In-Zn-O in the amorphous phase (In:Zn at. ratio 2:1), In atom (bonded to 5 O; to 6 O without the defect; 2.15 Å from the defect) at an O vacancy (charge +2; the missing O was bonded to 2 In and 1 Zn; nearest metals Zn at 1.5 Å, In at 2.1 Å, Zn at 2.7 Å, In at 2.9 Å and Zn at 3.1 Å) | r²SCAN (remark: not checked against measurements; a learned potential made the glass; without the cell's charged background, about 0.2 eV higher per unit of positive charge; with the core hole its sign may differ) | initial-state In 1s binding-energy shift (relative to its element's mean in the defect-free film): 0.14 eV | initial-state In 1s binding-energy shift (relative to the same atom without the defect): -0.10 eV
In-Ga-O in the amorphous phase (In:Ga at. ratio 1:2), In atom (bonded to 5 O; 2.97 Å from the defect) at an O vacancy holding two H (charge +2; as one H on metal and a hydroxyl; the missing O was bonded to 2 In and 1 Ga; nearest metals Ga at 1.9 Å, In at 2.3 Å, In at 2.4 Å, In at 3.4 Å and Ga at 3.5 Å) | r²SCAN (remark: not checked against measurements; a learned potential made the glass; includes a lasting rearrangement of the glass; without the cell's charged background, about 0.2 eV higher per unit of positive charge; with the core hole its sign may differ) | initial-state In 1s binding-energy shift (relative to its element's mean in the defect-free film): 0.10 eV | initial-state In 1s binding-energy shift (relative to the same atom without the defect): -0.05 eV